Calculated properties

| Compound | Symmetry | Theory | Result | expt. |
|---|---|---|---|---|
| Hf1 Se2 Si2 Zr1 | P4mm, tetragonal | PBE | lattice constant a 3.569 Å; lattice constant c 8.945 Å; density 7.052 g/cm³; mean distance to the nearest neighbour 2.680 Å; mean distance from Se to its 5 nearest neighbours 2.905 Å | - |
| aluminum | - | PBE | lattice constant a 4.040 Å | a = 4.049 Å (cubic) |